DFT results

C (Fd-3m), Se on C's site, charge +1, spin 1/2, about Cs symmetry, nucleus: C with 4 C at 1.54 to 1.57 Å, 2.93 Å from the atom with the most spin
functional: DD-PBE0 on HSE06 geometries
A_iso(¹³C): 35.8 MHz
dipolar ¹³C hyperfine coupling constant T (A∥ = a_iso + 2T): 0.97 MHz
∫(ρ↑ − ρ↓) dV over the atom's Voronoi cell: 0.012 electrons

4H-SiC (P63mc, hexagonal), substitutional As impurity at the Si site next to a substitutional Sc impurity at the Si site, 4H polytype, charge +1, spin 1/2, on the hexagonal site of Si and the quasi-cubic site of Si, about Cs symmetry, nucleus: C with 4 Si at 1.90 to 1.94 Å and 1 Sc at 2.89 Å, 3.18 Å from the atom with the most spin
functional: DD-PBE0 on HSE06 geometries
A_iso(¹³C): 3.48 MHz
dipolar ¹³C hyperfine coupling constant T (A∥ = a_iso + 2T): 3.46 MHz
∫(ρ↑ − ρ↓) dV over the atom's Voronoi cell: 0.030 electrons